DFT results

Ti4CN3 (Pm-3m, no. 221)
functional: PET-OMat-S (machine-learned potential)
volume: 9.7 Å^3/atom